Calculated properties

compound  case  functional  remark  result
a-SiO$_{2}$ with 4.1 OH/nm²  etch step (*O)3Si(OH) + HF(g) → (*O)3SiF + H2O(g) (HF replacing OH), initial first coordination shell of one Si: four O neighbors at 1.60, 1.63, 1.64, 1.64 Å, in-plane cell area 1.45 nm²  transition-state theory on HSE06-D3(BJ)//r2SCAN+rVV10  r2SCAN+rVV10 missed its lab check on barriers; one patch of a glass that a learned potential made; one site of one small amorphous model; the surface is metastable, as it has a lower form  base-10 logarithm of the forward rate per unoccupied site in s⁻¹, from the gas at 1 Torr, 25 °C -11.0; base-10 logarithm of the forward rate per unoccupied site in s⁻¹, from the gas at 1 Torr, 250 °C -5.3; base-10 logarithm of the forward rate per unoccupied site in s⁻¹, from the gas at 1 Torr, 600 °C -2.2; log10 of the rate constant (s⁻¹) from the adsorbed state at 25 °C -9.1; log10 of the rate constant (s⁻¹) from the adsorbed state at 250 °C 0.1; log10 of the rate constant (s⁻¹) from the adsorbed state at 600 °C 5.0
otherwise H-covered Si(001)-2×1 with rebonded SB steps  reaction SiH3Cl(g) → SiH3* + Cl* (dissociative adsorption) at two neighbouring rebonded atoms at a step's foot (bare Si and bare Si), 4.73 nm² cell  transition-state theory on r2SCAN+rVV10  this method missed its lab check on barriers  log10 of the rate in s⁻¹ per unoccupied site for gas-phase reactant at 1 Torr crossing the barrier at 400 °C 2.3; log10 of the rate in s⁻¹ per unoccupied site for gas-phase reactant at 1 Torr crossing the barrier at 600 °C 2.3; log10 of the rate in s⁻¹ per unoccupied site for gas-phase reactant at 1 Torr crossing the barrier at 800 °C 2.3; log10 of the rate in s⁻¹ per unoccupied site for gas-phase reactant at 1 Torr crossing the barrier at 1000 °C 2.4; log10 of the rate constant in s⁻¹ from the adsorbed state at 400 °C 10.0; log10 of the rate constant in s⁻¹ from the adsorbed state at 600 °C 10.3
H-terminated Si$_{0.5}$Ge$_{0.5}$(100)-(2×1) with one H per dimer atom  etch step (*Ge)2(*GeH)SiH + HF(g) → (*Ge)(*GeH)SiHF + *GeH (HF breaking the Si-Ge back bond), at the Si atom initially bonded to one H (1.49 Å) and three Ge (2.38, 2.39, 2.45 Å), 2.39 Å bond cleaved, 1.22 nm² surface cell  transition-state theory on HSE06-D3(BJ)//r2SCAN+rVV10  r2SCAN+rVV10 missed its lab check on barriers; one random arrangement of the alloy  log10 of the forward rate per vacant site (s⁻¹) from the gas at a reactant partial pressure of 1 Torr and 25 °C -21.4; log10 of the forward rate per vacant site (s⁻¹) from the gas at a reactant partial pressure of 1 Torr and 250 °C -10.8; log10 of the forward rate per vacant site (s⁻¹) from the gas at a reactant partial pressure of 1 Torr and 600 °C -5.1; log10 of the rate constant in s⁻¹ for reaction from the adsorbed state at 25 °C -15.4; log10 of the rate constant in s⁻¹ for reaction from the adsorbed state at 250 °C -3.8
clean (111) surface of germanium in its 2×2 adatom reconstruction  reaction SiH2Cl2(g) → SiH2Cl* + Cl* (dissociative adsorption; SiH2Cl goes to the Ge rest atom and Cl to the Ge adatom) at an adatom and the nearest rest atom (bare Ge and bare Ge), lateral cell area of 1.66 nm²  transition-state theory on HSE06-D3(BJ)//r2SCAN+rVV10  r2SCAN+rVV10 missed its lab check on barriers  log10 of the rate in s⁻¹ per unoccupied site for gas-phase reactant at 1 Torr crossing the barrier at 300 °C 1.4; log10 of the rate in s⁻¹ per unoccupied site for gas-phase reactant at 1 Torr crossing the barrier at 400 °C 1.3; log10 of the rate in s⁻¹ per unoccupied site for gas-phase reactant at 1 Torr crossing the barrier at 500 °C 1.3; log10 of the rate constant in s⁻¹ from the adsorbed state at 300 °C 7.5; log10 of the rate constant in s⁻¹ from the adsorbed state at 400 °C 8.1; log10 of the rate constant in s⁻¹ from the adsorbed state at 500 °C 8.5
β-Si$_{3}$N$_{4}$(10-10) with mixed NH$_{2}$ (4.5 per nm²) and NH (4.5 per nm²) termination  reaction NH2* + HCOOH → O2CH* + NH3 (surface group's replacement), lateral cell area of 1.32 nm²  transition-state theory on RPBE//r2SCAN+rVV10  not checked against measurements; a barrierless path may exist  log10 of the rate in s⁻¹ per unoccupied site for gas-phase reactant at 1 Torr crossing the barrier at 100 °C -12.3; log10 of the rate in s⁻¹ per unoccupied site for gas-phase reactant at 1 Torr crossing the barrier at 200 °C -9.6; log10 of the rate in s⁻¹ per unoccupied site for gas-phase reactant at 1 Torr crossing the barrier at 300 °C -7.8; log10 of the rate in s⁻¹ per unoccupied site for gas-phase reactant at 1 Torr crossing the barrier at 400 °C -6.5; log10 of the rate constant in s⁻¹ from the adsorbed state at 100 °C -4.5; log10 of the rate constant in s⁻¹ from the adsorbed state at 200 °C -1.0
bilayer-stepped 4H-SiC(0001), otherwise H-saturated  reaction SiH4(g) → SiH3* + H* (dissociative adsorption; SiH3 goes to the C atom and H to the Si atom) at an atom of a step's edge and a top atom bonded to it (bare C and bare Si), lateral cell area of 2.62 nm²  transition-state theory on RPBE//r2SCAN+rVV10  r2SCAN+rVV10 missed its lab check on barriers  log10 of the rate in s⁻¹ per unoccupied site for gas-phase reactant at 1 Torr crossing the barrier at 1100 °C 1.1; log10 of the rate in s⁻¹ per unoccupied site for gas-phase reactant at 1 Torr crossing the barrier at 1350 °C 1.4; log10 of the rate in s⁻¹ per unoccupied site for gas-phase reactant at 1 Torr crossing the barrier at 1600 °C 1.6
H-terminated GaN(000-1)  reaction In(CH3)3(g) + H* → In(CH3)2* + CH4(g) (exchange with a surface group; the molecule's C atom bonds to the surface group's H atom, and the rest of the molecule stays on the surface) at a surface N atom, H-covered to 0.75 monolayer, 1.05 nm² periodic surface cell  transition-state theory on HSE06-D3(BJ)//r2SCAN+rVV10  not checked against measurements  log10 of the rate in s⁻¹ per unoccupied site for gas-phase reactant at 1 Torr crossing the barrier at 700 °C 3.1; log10 of the rate in s⁻¹ per unoccupied site for gas-phase reactant at 1 Torr crossing the barrier at 900 °C 2.7; log10 of the rate in s⁻¹ per unoccupied site for gas-phase reactant at 1 Torr crossing the barrier at 1100 °C 2.4; log10 of the rate constant in s⁻¹ from the adsorbed state at 700 °C 7.0; log10 of the rate constant in s⁻¹ from the adsorbed state at 900 °C 8.2; log10 of the rate constant in s⁻¹ from the adsorbed state at 1100 °C 9.1
clean (110)-oriented AlAs surface  reaction PH3(g) → PH2* + H* (dissociative adsorption; PH2 goes to the Al atom and H to the As atom) at two bonded surface atoms (bare Al and bare As), lateral cell area of 1.36 nm²  transition-state theory on HSE06-D3(BJ)//r2SCAN+rVV10  r2SCAN+rVV10 missed its lab check on barriers  log10 of the rate in s⁻¹ per unoccupied site for gas-phase reactant at 1 Torr crossing the barrier at 400 °C 0.3; log10 of the rate in s⁻¹ per unoccupied site for gas-phase reactant at 1 Torr crossing the barrier at 550 °C 0.7; log10 of the rate in s⁻¹ per unoccupied site for gas-phase reactant at 1 Torr crossing the barrier at 700 °C 1.1; log10 of the rate constant in s⁻¹ from the adsorbed state at 400 °C 2.4; log10 of the rate constant in s⁻¹ from the adsorbed state at 550 °C 4.2; log10 of the rate constant in s⁻¹ from the adsorbed state at 700 °C 5.5